Computed values

compound  system  functional  result
tungsten(IV) oxide (WO$_2$)  (110)-oriented film, t ≈ 10 Å, outermost O atoms replaced with S  PBEsol  density of states within about 0.2 eV of the Fermi level 0.426 states/eV per atom
caesium iodide (CsI)  (001)-oriented film, t ≈ 12 Å, outermost Cs atoms replaced with Ag  PBE+D3  ionization energy 6.43 eV